First-principles data

With r²SCAN, we obtain for Se on Ta's site in amorphous Ta2O5 (mean over sites) (remark: the same calculation in HSE06 failed its lab check; a learned potential made the glass) a (+1/0) donor level above the valence band of 1.83 eV, a (0/-1) acceptor level above the valence band of 0.70 eV and a (+1/-1) transition level above the valence band of 1.27 eV.
Calculations on substitutional H on the O site (H_O) in O0.6667Zr0.1667Si0.1667 glass (mean of the individual site values) with r²SCAN (remark: the same calculation in HSE06 failed its lab check; a learned potential made the glass) yield a (+1/0) donor level above the valence band of 3.87 eV, a (0/-1) acceptor level above the valence band of 3.82 eV and a (+1/-1) transition level above the valence band of 3.84 eV.
With r²SCAN, we obtain for Ga on La's site in amorphous La2O3 (mean over sites) (remark: the same calculation in HSE06 failed its lab check; a learned potential made the glass) a (+1/0) donor level above the valence band of 0.24 eV, a (0/-1) acceptor level above the valence band of 3.34 eV, a (-1/-2) double acceptor level above the valence band of 2.27 eV and a (0/-2) transition level above the valence band of 2.81 eV.
With HSE, we obtain for interstitial Na in amorphous Al2O3 (mean over sites) (remark: this method failed its lab check; a learned potential made the glass; the carrier often lies away from the defect) a (+1/0) donor level above the valence band of 5.22 eV and a (+1/0) donor level below the conduction band of 0.25 eV.
With HSE, we obtain for Fe on Si's site in amorphous Na2Si2O5 (mean over sites) (remark: this method failed its lab check; a learned potential made the glass; HSE06 spreads holes too much in silica) a (+1/0) donor level above the valence band of 0.73 eV, a (+1/0) donor level below the conduction band of 4.49 eV, a (0/-1) acceptor level above the valence band of 1.78 eV, a (0/-1) acceptor level below the conduction band of 3.43 eV, a (-1/-2) double acceptor level above the valence band of 4.46 eV and a (-1/-2) double acceptor level below the conduction band of 0.76 eV.
Calculations on substitutional Nb on the Al site (Nb_Al) in Al0.5N0.5 glass (mean of the individual site values) with r²SCAN (remark: the same calculation in HSE06 failed its lab check in oxides; a learned potential made the glass) yield a (+2/+1) double donor level above the valence band of 1.08 eV, a (+1/0) donor level above the valence band of 1.95 eV and a (0/-1) acceptor level above the valence band of 2.72 eV.
With HSE, we obtain for C in an interstitial position (C_i) in O0.6364Zr0.1818Al0.1818 glass (mean of the individual site values) (remark: this method failed its lab check; a learned potential made the glass) a (+1/0) donor level above the valence band of 3.37 eV, a (+1/0) donor level below the conduction band of 1.90 eV, a (0/-1) acceptor level above the valence band of 3.66 eV, a (0/-1) acceptor level below the conduction band of 1.61 eV, a (-1/-2) double acceptor level above the valence band of 3.52 eV and a (-1/-2) double acceptor level below the conduction band of 1.75 eV.
With HSE, we obtain for a N interstitial (N_i) in Al0.4286O0.4286N0.1429 glass (mean of the individual site values) (remark: this method failed its lab check in oxides; a learned potential made the glass) a (-2/-3) triple acceptor level above the valence band of 2.71 eV, a (-2/-3) triple acceptor level below the conduction band of 1.86 eV, a (+1/-1) transition level above the valence band of 1.99 eV, a (+1/-1) transition level below the conduction band of 2.58 eV, a (0/-2) transition level above the valence band of 2.82 eV and a (0/-2) transition level below the conduction band of 1.75 eV.